Computed values

an O vacancy near the interface of amorphous La2O3 on amorphous SiO2, 1.5 Å into the amorphous La2O3 from interface 2, at a site bonded to 4 La
functional: HISS
remark: one site in one model; a metastable level in HSE06; a nearby site is lower; a lower state of another sort isn't counted; not converged with the cell's size; a lower structure may be missing; the same calculation in HSE06 missed its lab check
(+2/0) charge transition level above the a-La2O3 VBM: 4.04 eV